DFT results

* amorphous-phase InGaZnO4, Ga atom (bonded to 4 O; 3.70 Å from the defect) at interstitial H (charge -1; as H on metal; nearest metals Zn at 1.6 Å, Zn at 1.7 Å, In at 3.2 Å, In at 3.2 Å and Ga at 3.3 Å): r2SCAN (remark: such values missed their lab check; a learned potential made the glass; usually not the lowest form at this charge) quadrupole coupling C_Q of ⁷¹Ga 23.0 MHz, field-gradient asymmetry η 0.79